Simulation summary

[optPBE-vdW] (100) BaIr2In5 surface (Immm, no. 71), 10.9 Å thin film: E_vac − E_F = 3.97 eV
[r²SCAN] CrTiCN (P4mm): net spin moment = 0.60 μB per atom